Computed values

compound & space group & case & functional & remark & result \\
\hline
Ba$_3$C & Cmme, no. 67 & - & MACE-MPA-0 (machine-learned potential) & doubtful: it relaxed to a cell whose proportions differ from the given one's by over 8%; without LO-TO splitting & highest zone-center phonon frequency 363 cm-1 \\
PtIrRuMo$_3$ & Amm2, no. 38 & pressure: 16 GPa & GGA-PBEsol & - & calculated band gap 0.0 eV \\
LiAlSe2 & I-42d & -2.4% uniaxial strain along [100] & SCAN & - & mean electron effective mass 0.39 m_e \\
In$_2$Au$_2$Pd$_3$ & C2/m, no. 12 & using the Pd$_3$Cu$_2$In$_2$ cell parameters & GGA-PBEsol & - & calculated band gap 0.0 eV \\
ordered GaTe$_{0.25}$Se$_{0.25}$S$_{0.5}$ & - & nanosheet, uniaxial Δa/a$_0$ = +1.5%, with a the shortest lattice vector & MS2 & doubtful & ionization energy 5.8 eV \\
Co$_6$Mn$_5$Ge & Immm, no. 71 & - & PET-OMat-S (machine-learned potential) & - & volume 12 Å³/atom \\
C$_2$As$_2$F$_{12}$N$_2$Te$_4$ & P2$_1$/c, no. 14 & - & HSE06+D3(BJ) & - & calculated band gap 2.2 eV \\
BiIn$_2$Cu & R3m, no. 160 & +2.4% (0001) biaxial strain, out-of-plane dimension fixed & r²SCAN & - & mean distance to the nearest neighbour 2.774 Å; shortest distance from Bi to its first shell of neighbours 2.764 Å; longest distance from Bi to its first shell of neighbours 3.280 Å \\
MgGeF$_6$ (magnesium hexafluorogermanate) & P-31c, no. 163 & - & AM05 & doubtful: it includes the strain energy of another functional's geometry & formation energy -2.8 eV/atom \\
Pd$_4$RuSc$_5$ & P4/mmm, no. 123 & - & HISS & - & volume 18 Å³/atom \\
SrZn2PbTe4 & P2/m & - & HSE & doubtful: the gap is so narrow that the bands may be crossed or inverted & calculated band gap 0.1 eV \\
GaAgSc & P-6m2, no. 187 & - & HSE & doubtful: it includes the strain energy of another functional's geometry & formation energy -0.5 eV/atom \\